Calculated properties

dimethylaminotrimethylsilane (DMATMS) inhibitor on uncovered Re(0001), non-dissociative adsorption, θ = 0.95 nm⁻²; rev-vdW-DF2; shortest adsorbate–surface N–Re distance 2.45 angstrom